AlMe3 adsorbed on bare hexagonal La2O3(0001) (coverage 0.83 × 10¹⁴ cm⁻², molecular state) was studied in r²SCAN+rVV10, where its shortest bond length between an C atom of the adsorbate and an La atom of the surface equals 3.05 Å, its shortest bond length between an Al atom of the adsorbate and an O atom of the surface equals 1.81 Å and its largest change in Al–C bond distance upon adsorption equals 0.051 Å.